First-principles data

Crystal & Symmetry & Case & Functional & Remark & Result \\
\hline
HfO$_2$:N,H in the polar Pca21 orthorhombic phase, 1.56% N and 1.56% H anion-site substitution & - & uniform P → −P switching, polar ↔ spacer layer conversion, unstressed Hf$_{32}$O$_{62}$NH cell & r²SCAN+rVV10 & this method missed its lab check; another path to the same state is lower; real films switch at far lower fields & ideal coercive field from the steepest point of the switching energy profile, forward 18.1 MV/cm; intrinsic coercive field from max. dE/dP along the path, backward switching 15.9 MV/cm \\
alpha-gallium oxide & - & potassium dopant on a gallium site & r²SCAN & - & no. of unpaired e⁻ (charge -1) 1; no. of unpaired e⁻ (charge -2) 0.0 \\
amorphous In$_2$O$_3$ (a-In$_2$O$_3$) & - & O atom (bonded to 4 In; 2.88 Å from the defect) at interstitial H (charge +1; as a hydroxyl; nearest metals In at 2.5 Å, In at 2.6 Å, In at 2.7 Å, In at 2.8 Å and In at 3.0 Å) & LAK on r²SCAN geometries & such values missed their lab check; a learned potential made the glass & ¹⁷O C_Q -1.50 MHz \\
amorphous In-Zn oxide (In:Zn = 1:2) & - & O atom (bonded to 4 Zn; 2.83 Å from the defect) at an O vacancy holding one H (charge -1; as H on metal; the missing O was bonded to 4 Zn; nearest metals Zn at 1.7 Å, Zn at 1.7 Å, Zn at 1.9 Å, Zn at 2.3 Å and Zn at 3.2 Å) & r²SCAN & not checked against measurements; a learned potential made the glass; it may ionize in a larger cell; metals trap two of the electrons, and in HSE06 such forms are almost never as stable as charge +1; without the cell's charged background, about 0.2 eV higher per unit of positive charge; with the core hole its sign may differ & initial-state O 1s core-level binding energy shift relative to the O average in the defect-free film -0.45 eV; initial-state O 1s core-level shift (CLS) from the same atom's binding energy in the pristine structure -0.04 eV \\
O-covered Ir(111) (0.25 ML, fcc sites, 2×2) & - & C atom (in C10H10Co2O4; bonded to O and 2 Co, and to Ir of the surface) of reacted dicobalt hexacarbonyl tert-butylacetylene (split into C10H10Co2O4 (on Ir), CO (on Ir and O) and CO2 (with O from the slab, with no bond to the surface)), coverage = 0.98/nm2 & RPBE ΔSCF on r²SCAN+rVV10 geometries & not checked against measurements; other products may be lower & core-level C 1s binding-energy shift (relative to C bonded to O and Co in gaseous CCTBA, a mean over 6 such atoms, after adding the adsorbate-free surface's work function) -2.07 eV \\
hydrogen-terminated silicon (111) surface (one H per topmost atom) after uptake of 3.5 HF per square nanometer & - & recoil ejection of H from the surface, 1.15 nm² slab at 0 K, outermost H launched along the outward normal, 1 bond to substrate Si & r²SCAN & this method missed its lab check on differences between elements' cohesive energies & unrelaxed removal energy of neutral H (all atoms fixed) 3.86 eV \\
boundary diffusion of Zn in hcp Ru along the (11-24)[1-100] symmetric tilt boundary & - & - & r²SCAN & this method missed its lab check & activation energy Q for diffusion parallel to [1-100], incl. any defect formation 2.96 eV; activation energy Q for diffusion parallel to [22-4-3], incl. any defect formation 2.64 eV; activation energy difference relative to bulk diffusion, along the easiest direction -2.08 eV; segregation-corrected activation energy difference, Q$_{gb}$ + E$_{seg}$ − Q$_{bulk}$ (easiest direction) -2.81 eV \\
gas-phase dissociative attachment (e + NbCl$_4$(NCO) → NCO + NbCl$_4$⁻) & - & - & CCSD(T)//ωB97X-D3(BJ) & not checked against measurements; some of this molecule's thresholds have a large triples correction & thermodynamic threshold energy at 0 K 0.64 eV \\
low-density amorphous structure of InGaZnO$_4$ at 5.24 grams per cubic centimetre & - & O atom (neighbours Zn at 1.85 Å (which has 3 O), Ga at 1.88 Å (4 O), Zn at 2.00 Å (4 O), Zn at 2.09 Å (4 O)), 1 eV broadening applied, energies calibrated with the experimental ZnO peak, for defect-free quenched realization 5 after reorganising to a lower-energy structure & r²SCAN with half a core hole & such values missed their lab check; a learned potential made the glass & O K-edge onset energy (σ = 0.25 Mb) 532.84 eV; center of gravity of the O K-edge absorption from 528 to 548 eV 539.42 eV; location of the 1st of 2 maxima in the O K-edge absorption cross-section 536.6 eV; position of the 2nd of 2 oxygen K-edge absorption peaks 546.9 eV \\
HfO2 & Pca21 & N on O's site next to Ti on Hf's site, charge 0, spin 1/2, on the O site with 3 Hf at a mean 2.10 Å, about C1 symmetry, nucleus: Hf with 6 O at 2.03 to 2.24 Å and 1 N at 2.26 Å, 2.26 Å from the atom with the most spin & DD-PBE0 on HSE06 geometries & this charge is never the stable one; the electron may be partly the host's own & site spin magnetisation (Voronoi-cell integration) -0.005 electrons \\
initially bare GaN(10-10), after replacing 2 N by 3 O at 4.1 places per nm² & - & reaction 2 N(surface) + 3 H2O(g) → 3 O(surface) + 2 NH3(g), A = 0.99 nm² per surface cell & rev-vdW-DF2//r²SCAN+rVV10 & not checked against measurements & mean energy change of the reaction on going from zero to this coverage -2.74 eV; average ΔE of reaction over the coverage range from 3.0 per nm² to the present coverage -2.40 eV \\
tetragonal (P42/nmc) HfO2 with Mg on 3.12% of the cation sites and Mo on 3.12% of the cation sites & - & stress-free, one quasi-random Hf30MgMoO64 cell & r²SCAN+rVV10 & - & effective CN of O 3.2; mean bond distance of O to its bonded neighbours 2.113 Å \\
reaction Al(N(CH3)2)3* → Al(N(CH3)2)2* + N(CH3)2* on Al-terminated RuAl(100) precovered with 3.1 N(CH3)2 per nm² & - & lateral cell area: 1.61 nm² & optB88-vdW//rev-vdW-DF2 & the same calculation in rev-vdW-DF2 missed its lab check on clean surfaces' barriers; the layer rearranges into a higher form than its reference, and a lower one may exist; the search may have missed a lower arrangement of the layer & forward activation barrier from the adsorbed reactant 0.83 eV; ΔE$_{TS}$ relative to the clean surface (gas-phase reference for both) 0.62 eV \\
Zr substituting for Ir at the Σ5 (310)[001] symmetric tilt grain boundary in IrAl with the CsCl structure & - & Γ = 1/0.85 atoms/nm² & GGA-PBEsol & not checked against measurements & ΔE$_{seg}$ for the lowest-energy segregation site, bulk IrAl substitutional reference (negative = attractive) -2.71 eV \\
pristine Cu(100) & - & surface Cu atom (bonded to 8 Cu, and to 2 C of the adsorbate; 0.1 Å above the adsorbate-free surface's top heavy atom) beside intact adsorbed acetylacetone (enol), coverage = 0.99/nm2 & r²SCAN+rVV10 & - & minimum Cu–Cu bond length 2.48 Å; d$_{max}$(Cu–Cu) 2.68 Å; d$_{min}$(Cu_surf–C_ads) 2.23 Å; max. Cu-C bond length (substrate-adsorbate) 2.37 Å \\
cubic BAs & F-43m & Si on As's site next to a vacancy of B, in its lowest form at each charge & HSE & not checked against measurements & (-1/-2) charge transition level above the VBM 1.02 eV; pressure coefficient of the (-1/-2) charge transition level with respect to the valence band edge -7 meV/GPa; d[E$_C$ − ε(-1/-2)]/dP 0 meV/GPa \\